Calculated properties

NaTl-type LiZn [Fd3̄m, cubic] by r2SCAN → lowest principal value of ρe-ph at room temperature from the r2SCAN functional 7.46 micro-ohm cm, resistivity anisotropy ρ_max/ρ_min (r2SCAN) 1, phonon contribution to the electrical resistivity at 77 K (Ziman formula) 1.10 micro-ohm cm, phonon-limited (1/ρ)(dρ/dT) at room temperature from r2SCAN 0.38 % per K, Drude relaxation time at room temperature (r2SCAN) 10.1 fs, plasma energy ħω_p (r2SCAN) 8.08 eV
Ba2MgSi [P4/nmm] by anisotropic Eliashberg theory in PBEsol → anisotropic Eliashberg Tc 0.0 K
Al₄Sb₂O₉ [P3̄c1, trigonal] by r2SCAN → enthalpy of formation -2.65 eV/atom
HfPtSn [F-43m] by r2SCAN (remark: without LO-TO splitting) → top zone-centre optical mode 171 cm^-1
K₂NiS₂ [Immm, orthorhombic] by r2SCANh → net magnetization 0.00 μB per atom
Zr₂CdTe [Fm3̄m, cubic] by PBEsol → net magnetization 0.00 μB per atom
Li₂HfWO₆ [R3, rhombohedral] by HSE06 → calculated band gap 4.66 eV
Ti₄InAlN₂ [P3̄m1, trigonal] by r2SCAN → calculated density 5.48 g/cm³, energy relative to competing phases 6 meV atom⁻¹, cohesive energy of the solid 5.53 eV/atom, N(EF) 0.45 per eV per atom